DFT results

A nanosheet of Ti₂Se₃S₃ (using the Hf₂Se₃S₃ cell parameters) was studied in r2SCANh (remark: doubtful: the step to a band edge, which was taken from another method's bands, may not hold here), where its EA equals 4.75 eV. Within HSE06, a nanosheet of InSbSe₂Te (remark: doubtful) is found to have an EA of 4.87 eV.